{"formula": "zinc-blende gallium(III) arsenide", "case": "O atom occupying an As lattice site (O_As), charge 0, spin 1/2, about C3v symmetry, nucleus: As with 4 Ga at 2.45 to 2.48 Å, 8.33 Å from the atom with the most spin, mean of 6 alike", "xc": "hybrid DFT (HSE06)", "remark": "this charge is never the stable one", "arsenic-75 quadrupolar coupling constant CQ [MHz]": 12.2, "asymmetry parameter η": 0.23, "atomic spin population (Voronoi partitioning) [electrons]": 0.002}
{"formula": "alpha-quartz silicon dioxide", "sg": "P3221", "case": "As atom occupying a Si lattice site (As_Si), charge 0, spin 1/2, about C2 symmetry, nucleus: As with 4 O at 1.74 to 1.82 Å, part of the defect and with the most spin", "xc": "DD-PBE0 on HSE06 geometries", "remark": "this charge is never the stable one", "arsenic-75 quadrupolar coupling constant CQ [MHz]": -85.6, "atomic spin population (Voronoi partitioning) [electrons]": 0.412}